DFT results

| compound | theory | remark | work of separation [J/m²] |
|---|---|---|---|
| hexagonal Hf(0001) on rhombohedral RbHoO2(10-14) | r²SCAN+rVV10 | this method failed a lab check: work of separation | 1.39 |